DFT results

compound & space group & case & theory & volume [Å³ per atom] \\
\hline
Sn2Hg2AsSb3 & Amm2 & - & r2SCAN meta-GGA & 33.5 \\
La3YO6 & R-3 & - & r2SCAN meta-GGA & 17.6 \\
Sn5Pb4Si3 & P3m1 & at 0.5 GPa & PET-OMat-S (machine-learned potential) & 33.9 \\
V2Mo2C3 & R3m & at 16 GPa & DFT (PBEsol) & 9.8 \\
C2H3AuClN & P21/m & at 0.5 GPa & HSE06+D3(BJ) & 13.6 \\
NiSr2O2Br2 & I4/mmm & spins alternating (001) planes & rev-vdW-DF2 & 19.6 \\
CdHg3Te4 & R3m & - & Stillinger-Weber (force field) & 33.8 \\
Cu3NS4 & I-42m & - & BEEF-vdW & 16.4 \\